[r2SCAN + spin-orbit coupling] thallium pentaphosphide (space group Pmc2_1): Eg (r2SCAN+SOC) = 1.34 eV
[r2SCAN + spin-orbit coupling] BaZn3(CO3)4 (space group R32): Eg (r2SCAN+SOC) = 4.52 eV
[r2SCAN + spin-orbit coupling] Sr4Bi3F17 (space group P1): Eg (r2SCAN+SOC) = 4.60 eV
[r2SCAN + spin-orbit coupling] MgCeK2Te4 (space group P2/m): Eg (r2SCAN+SOC) = 0.49 eV
[r2SCAN + spin-orbit coupling] Na3SiH7 (space group C2/m): Eg (r2SCAN+SOC) = 2.97 eV
[r2SCAN + spin-orbit coupling] TlBiPa2O8 (space group I-4): Eg (r2SCAN+SOC) = 1.70 eV
[r2SCAN + spin-orbit coupling] weberite-type TaLa3O7: Eg (r2SCAN+SOC) = 4.07 eV [measured: band gap 4.6 eV (orthorhombic weberite)]
[r2SCAN + spin-orbit coupling] UOBr4 (space group I4/m): Eg (r2SCAN+SOC) = 0.84 eV